DFT results

polar orthorhombic (Pca21) Hf0.5Zr0.5O2 with Sr on 3.12% of the cation sites and compensating vacancies on 1.56% of the O sites, (111) film at -3% biaxial strain, one quasi-random Zr16Hf15SrO63 cell
functional: r2SCAN+rVV10
mean Born effective charge of Sr: 2.67 e
mean Born effective charge of Hf: 5.22 e
mean Born effective charge of Zr: 5.30 e
mean Born effective charge of O: -2.63 e